amorphous InGaZnO4, O vacancy (charge +1; the missing O was bonded to 2 Ga and 2 Zn; nearest metals Ga at 1.6 Å, Zn at 1.9 Å, Zn at 2.4 Å, Ga at 2.4 Å and Zn at 3.5 Å) by HSE06 on r²SCAN geometries (remark: not checked against measurements; a learned potential made the glass; this form is never the stable one in HSE06) => standard deviation of the full EPR spectrum due to In, Ga and H hyperfine splittings 46.6 mT, rms width of the whole ESR spectrum from In, Ga and H hyperfine coupling with the dominant nucleus omitted 3.4 mT, participation ratio (PR) of the spin density as a fraction of a roughly 170-atom cell 0.044